r2SCAN+rVV10 predicts that orthorhombic Ac3Mg2Zn9 (space group Immm) has a bulk modulus B of 60 GPa.
r2SCAN meta-GGA predicts that the (10-1) facet of monoclinic LaNb3O9 (space group P2_1/m) has a surface formation energy of 0.52 J/m^2.
the Boltzmann equation for a metal (on r2SCAN's electron-phonon coupling, with PBEsol's spin-orbit correction) predicts that Zr10In3Sb3 (space group P-62m) has an electron mean free path λ at 300 K (r2SCAN, with any SOC correction) of 4.6 nm, a resistivity due to phonon scattering at 300 K, calculated with the r2SCAN functional and any correction for spin-orbit interaction of 74.18 micro-ohm cm, a line resistivity at 8 nm linewidth and 300 K (square cross-section, r2SCAN with any spin-orbit coupling correction) of 54.4 micro-ohm cm, a Drude relaxation time at 300 K of 13.2 fs, a ρ_max/ρ_min over directions (r2SCAN, SOC-corrected where applicable) of 2.58 and a phonon-limited resistivity at 300 K along the most conductive direction (r2SCAN, with any spin-orbit correction) of 43.93 micro-ohm cm.
r2SCAN meta-GGA predicts that trigonal HfTa3C2 (space group P3m1) has an E_f of -0.68 eV/atom.
HSE06 hybrid DFT predicts that orthorhombic Sr2Al2O5 (space group Pbca) has a volume of 13.7 Å³ per atom.
r2SCAN meta-GGA predicts that triclinic Zr5S7 (space group P-1) has a width of the photon-energy range with indefinite permittivity of 0.00 eV, a chroma in the L*a*b* color space of 46, a L* of 75, an a* of 3, a b* color value (+ yellow, − blue) of 46 and a minimum ħω_p over polarizations of 1.17 eV.
r2SCAN+rVV10 predicts that Hg2CdSeS2 (space group Cmc21) has a bulk modulus B of 59 GPa.
r2SCAN meta-GGA predicts that the (001) facet of orthorhombic LiMgIn (space group Cmcm) has a work function of 3.93 eV.
r2SCAN meta-GGA predicts that orthorhombic Sc2AlSi (space group Amm2) has a phonon-limited resistivity at 300 K along the most conductive direction (r2SCAN, with any spin-orbit correction) of 14.17 micro-ohm cm.
r2SCAN meta-GGA gives the (100) facet of orthorhombic Cu3Zn2Al (space group Cmmm) a work function of 4.77 eV.
r2SCAN meta-GGA predicts that tetragonal Ti6Ga2N (space group P4/mmm) has a largest site-resolved magnetic moment of 0.67 μ_B, a magnetic polarization J of 0.00 T, a modulus of the electron spin polarization P(E_F) of 0.00 % and an E(lowest non-FM order) − E(FM) of -12 meV per magnetic atom.
r2SCAN meta-GGA predicts that tetragonal AgCuCdSnSe4 (space group I-4) has a shear modulus of 17 GPa and an E-modulus of 46 GPa.
r2SCAN meta-GGA predicts that orthorhombic Ca2Pd2Bi (space group Fdd2) has an intermediate principal plasma energy normalized to the largest of 0.98, a fraction of incident solar radiation absorbed by a flat surface of 47 %, a light transmittance τ_v of a layer of thickness 10 nm under daylight illumination of 34 %, a −ε′/ε″ (633 nm) of 0.09, a reflectance R at λ = 633 nm of 51 % and a reflectance contrast between polarisations at 633 nm of 7 points.
r2SCAN+rVV10 predicts that monoclinic PbSe3 (space group P2_1/m) has an E_f of -0.24 eV/atom.
r2SCAN+rVV10 gives Sc2Ni2Cu (space group Immm) a net magnetization of 0.00 μB per atom.
an independent-particle absorption spectrum (r2SCAN+rVV10, shifted to G0W0's gap) gives monoclinic Mg2ZnS3 (space group Cc) a calculated absorption onset offset E_onset − E_g of 0.02 eV.